{"formula": "cubic KTlGeCl₆", "sg": "No. 216", "xc": "HSE", "calculated band gap [eV]": 3.47}
{"formula": "trigonal InSnSb", "sg": "No. 156", "case": "on the lattice of AuSnSb", "xc": "r²SCAN", "calculated band gap [eV]": 0.00}
{"formula": "La4Pd2Zn2BC", "sg": "I4/mmm", "xc": "TM", "calculated band gap [eV]": 0.00}
{"formula": "tetragonal LaPt₂Al₂", "sg": "No. 123", "case": "on the lattice of LaPt2Zn2", "xc": "r²SCAN", "calculated band gap [eV]": 0.00}
{"formula": "orthorhombic Ta₃NbW₂Ag₂", "sg": "No. 25", "case": "on the lattice of Ta3NbW2Ru2", "xc": "OFR2", "calculated band gap [eV]": 0.00}
{"formula": "tetragonal LiAg₂SbS₄", "sg": "No. 82", "case": "+1% uniaxial strain along [110]", "xc": "DD-r2SCANH", "calculated band gap [eV]": 2.30}
{"formula": "monoclinic GaScIn₂N₄", "sg": "No. 8", "case": "+2% biaxial strain in the (100) plane, other dimensions held", "xc": "HSE", "calculated band gap [eV]": 1.89}
{"formula": "tetragonal manganese sulfide (MnS)", "sg": "No. 119", "xc": "HSE", "calculated band gap [eV]": 3.60}
{"formula": "tetragonal ordered YSb₀.₅As₀.₅", "sg": "No. 123", "xc": "LAK", "calculated band gap [eV]": 0.00}
{"formula": "orthorhombic TiVWSi₆", "sg": "No. 42", "xc": "LDA", "calculated band gap [eV]": 0.00}
{"formula": "monoclinic YBiSe₂F₂", "sg": "No. 6", "xc": "DD-RSH-CAM", "calculated band gap [eV]": 2.88}
{"formula": "orthorhombic ordered Sn₀.₁₂₅Ge₀.₁₂₅Si₀.₇₅", "sg": "No. 25", "case": "+4.5% shear strain between [010] and [001]", "xc": "HSE", "calculated band gap [eV]": 0.69}
{"formula": "zinc-blende gallium nitride", "sg": "No. 216", "xc": "GLLB-SC", "calculated band gap [eV]": 2.95, "measured": "band gap = 3.3 eV (zincblende, extrapolated to 0 K)"}
{"formula": "tetragonal Cd₄SnSe₅", "sg": "No. 139", "case": "+1% uniaxial strain along [110]", "xc": "HISS", "calculated band gap [eV]": 0.00}
{"formula": "tetragonal ordered Ga₀.₅Al₀.₅N", "sg": "No. 129", "xc": "HSE", "calculated band gap [eV]": 3.39}
{"formula": "rhombohedral Ca₂AlBiO₆", "sg": "No. 146", "xc": "DSH", "calculated band gap [eV]": 4.64}
{"formula": "alpha-PbBiVO₅", "case": "at 10 GPa", "xc": "r2SCANh", "calculated band gap [eV]": 3.46}
{"formula": "trigonal InGa₅Sb₆", "sg": "No. 156", "case": "-1% biaxial strain in the (10-10) plane", "xc": "HSE", "calculated band gap [eV]": 0.37}
{"formula": "monoclinic LiC₂S₂", "sg": "No. 12", "xc": "r²SCAN", "calculated band gap [eV]": 1.23}
{"formula": "monoclinic LuAlNb₂O₈", "sg": "No. 8", "xc": "TPSSh", "calculated band gap [eV]": 4.35}
{"formula": "rhombohedral ordered In₀.₅Ga₀.₅S", "sg": "No. 160", "case": "+0.5% uniaxial strain along [0001]", "xc": "HSE12", "calculated band gap [eV]": 2.35}
{"formula": "tetragonal AcZn₂VN₄", "sg": "No. 121", "case": "+2% uniaxial strain along [001]", "xc": "HSE", "calculated band gap [eV]": 2.35}
{"formula": "GaSe", "sg": "C2/m", "xc": "rVV10", "calculated band gap [eV]": 0.71, "measured": "GaSe (layered): band gap = 2.05 eV (300 K, direct)"}
{"formula": "cinnabar-type mercuric oxide", "case": "+0.8% uniaxial strain along [0001]", "xc": "B3PW91", "calculated band gap [eV]": 3.02, "measured": "unstrained HgO (montroydite, Pnma): band gap = 1.9 eV"}